Within r2SCAN, As substituting for Ga in Ga1 P1 (total spin moment of 0 μB in the +2 charge state and 1 μB in the +1 charge state) (remark: the same atoms are lower as another defect) is found to have a mass-weighted displacement ΔQ between the charge states (+2/+1) of 1.40 amu^½ Å and a largest displacement of an atom between the charge states (+2/+1) of 0.09 Å.